compound  space group  functional  theoretical density [g/cm3]  energy above the lowest-energy combination of other phases [meV per atom]  cohesive energy of the solid [eV/atom]
LaHTe  P6_3/mmc, #194  DFT-PBE  6.46  16  4.23